Computed values

Calculations on the gas-phase electron-impact dissociative ionization GaH3(OH2) + e⁻ → H⁺ + GaH2(OH2) + 2e⁻ with CCSD(T)//ωB97X-D3(BJ) (remark: not checked against measurements) yield a thermochemical threshold energy at 0 K of 17.13 eV.

With r2SCAN+rVV10//rev-vdW-DF2, we obtain for the BHI2/Mo(110) adsorption system (remark: the same calculation in rev-vdW-DF2 missed its lab check on binding energies; some starts fell apart, so it may be short-lived) a harmonic free energy of adsorption at 10 Pa (200 °C) of -0.26 eV, a harmonic free energy of adsorption at 10 Pa (300 °C) of -0.01 eV and a harmonic free energy of adsorption at 10 Pa (400 °C) of 0.24 eV.

Calculations on the prereaction complex for the ligand exchange MoO2Cl2(g) + Al(C2H5)3(g) → MoO2(C2H5)Cl(g) + Al(C2H5)2Cl(g) (spin singlet) with ωB97M-V//ωB97X-D3(BJ) (remark: not checked against measurements) yield an enthalpy at 298 K relative to the separated reactants of -48.9 kJ/mol.

With RPBE on rescaled r2SCAN geometries, we obtain for a freestanding (0001) thin film (t = 0.64 nm) of Ru (P63/mmc) (3 monolayers, 300 K, transport along [11-20]) (remark: not checked against measurements) a ballistic conductance per width (Fermi level shifted by -0.2 eV) of 11.7 G₀/nm, a ballistic conductance per width (Fermi level shifted by -0.1 eV) of 12.1 G₀/nm, a ballistic conductance per width (Fermi level shifted by +0.1 eV) of 13.6 G₀/nm and a ballistic conductance per width (Fermi level shifted by +0.2 eV) of 14.0 G₀/nm.

With r2SCAN+rVV10, we obtain for antipolar orthorhombic (Pbca) Hf0.5Zr0.5O2 with Al on 3.12% of the cation sites and F on 1.56% of the anion sites (stress-free, one quasi-random Zr16Hf15AlO63F cell) (remark: not checked against measurements) an energy relative to the polar Pca21 phase of -5.4 meV per formula unit.

Calculations on an F atom (bonded to C, and to Ru of the surface) of intact adsorbed CF3 on bare RuAl(110) surface (coverage = 1.00/nm2) with r2SCAN ΔSCF on r2SCAN+rVV10 geometries (remark: not checked against measurements; at best metastable, as a reacted form is lower) yield a core-level F 1s binding-energy shift (relative to F bonded to H in gaseous HF, after adding the adsorbate-free surface's work function) of -4.10 eV, an initial-state part of the F 1s shift (relative to F bonded to H in gaseous HF, after adding the adsorbate-free surface's work function) of 0.76 eV and a final-state (screening) part of the F 1s shift (relative to F bonded to H in gaseous HF, after adding the adsorbate-free surface's work function) of -4.86 eV.

With DFT (PBEsol), we obtain for interstitial Fe in β-Si3N4 (at the lowest point of the migration energy curve) (remark: the supercell may bias an open shell's anisotropy; not checked against measurements) a lowest principal value of the elastic dipole (positive if it expands the crystal) (charge 0) of -1.8 eV, a middle principal value of the elastic dipole (positive if it expands the crystal) (charge 0) of -1.8 eV and a highest principal value of the elastic dipole (positive if it expands the crystal) (charge 0) of 9.3 eV.

Calculations on an O atom (bonded to 2 Ga and 2 Zn; 3.61 Å from the defect) at an O vacancy (charge 0; the missing O was bonded to 1 In and 2 Zn; nearest metals Zn at 1.7 Å, Zn at 1.7 Å, In at 2.5 Å, Ga at 3.6 Å and Zn at 3.6 Å) in InGaZnO4 quenched into the amorphous state at 270 K ps⁻¹ with LAK on r2SCAN geometries (remark: such values missed their lab check; a learned potential made the glass; the sign means little, as η is near 1) yield a quadrupole coupling C_Q of ¹⁷O of 2.41 MHz.

With r2SCAN with semicore states, we obtain for an In atom (bonded to 6 O at 2.10 to 2.34 Å) in am-In2O3 (sample 3, generated by quenching, no defect introduced) (remark: such values missed their lab check, which had only other elements; a learned potential made the glass) a quadrupole coupling C_Q of ¹¹⁵In of 161 MHz.

Calculations on a C atom (bonded to 3 H and C; one of 3 alike) of intact adsorbed AlEt3 on amorphous SiO2 with 4.1 OH groups/nm² (coverage = 0.69/nm2) with PBEsol ΔSCF on r2SCAN+rVV10 geometries (remark: its lab check passed, but had no case like this; one small patch, and a learned potential made the glass; the surface is metastable, as it has a lower form; at best metastable, as a reacted form is lower) yield a core-level C 1s binding energy (from the vacuum level of the adsorbate-free surface, calibrated to one measured line) of 289.61 eV.

Calculations on a PKA on the Ge sublattice of ordered Si0.5Ge0.5 (F-43m) (E_recoil = 17.2 eV, single run, T = 0 K, N = 144 atoms, CN = 4 (Si), PKA direction [-0.08 -1 -0.75], 33° off the PKA→Si bond vector, impact parameter b = 0.6 Å to Ge 3.9 Å ahead) with HSE06 on r2SCAN geometries (remark: not checked against measurements) yield an energy stored in the relaxed damage of 3.02 eV.

With dielectric-dependent range-separated hybrid r2SCAN, we obtain for h-BN (monolayer, free-standing), defect: B_N (remark: the conduction band edge is a weakly bound state; such values missed their lab check) a transition level below conduction band (+1/0) of 6.68 eV and a transition level below conduction band (0/-1) of 2.80 eV.